DFT results

At the PBE+D2 level, the (110) surface of Li4NH [I41/a] (5.1 Å film) shows an IP of 3.30 eV.
According to DFT-PBEsol, a neutral vacancy on the Ti sublattice in ScTiH4 [R-3m, rhombohedral] (24-atom cell, from the pure elements) has a formation enthalpy of 3.14 eV.
According to DFT-PBE, neutral N at an interstitial site in HfB2 [P-3m1, trigonal] (54-atom cell) has a DOS within ~0.4 eV of E_F of 0.120 states/eV per atom.
According to r2SCAN+D3(BJ), a sheet of tolbachite (CuCl2) [C2/m] (4 layers) has an average nearest-neighbor distance of 2.277 Å, a vertical distance between the top and bottom atoms of 19.97 Å and a mean interlayer d-spacing of 5.750 Å.
At the PET-OMat-S (machine-learned potential) level, a neutral Be-on-Ni antisite in BeTiNi2 [P4/mmm, tetragonal] (32-atom cell, from the pure elements) shows a formation enthalpy of 0.70 eV.
According to DFT-PBEsol, the MoP(11-20) surface [P-6m2, hexagonal] (9.6 Å film) (remark: doubtful: it includes the strain energy of another functional's geometry) has an E_surf of 2.72 J m-2.
At the DFT-PBEsol level, a neutral native Ga interstitial in LuGaO3 [C2/m, monoclinic] (30-atom cell) shows a largest displacement magnitude among host-lattice atoms of 1.306 Å.
According to AM05, a neutral vacancy on the Si sublattice (site 3 of 4) in Ge3Si2 [Cm, monoclinic] (30-atom cell) has a computed occupied-unoccupied gap of 0.000 eV.
At the DFT-PBEsol level, a (11-20) film of MgZnSe2 (about 8 Å thick, with Te for the outermost Se) shows a computed minimum vertical band gap of 2.336 eV.
At the rev-vdW-DF2 level, MoNbTe4 [P-6m2, hexagonal] shows an a-axis lattice constant of 3.603 Å and a lattice parameter c of 13.80 Å.
According to DFT-PBEsol, a neutral vacancy on the O sublattice (next to 2 Ti) in Sr2TiTaO6 [P4/mmm, tetragonal] (30-atom cell) has a DOS within ~0.4 eV of E_F of 0.287 states/eV per atom.
According to DFT-r2SCAN, CoRu [P4/mmm] (remark: doubtful) has a largest atomic spin magnetic moment of 1.308 μB.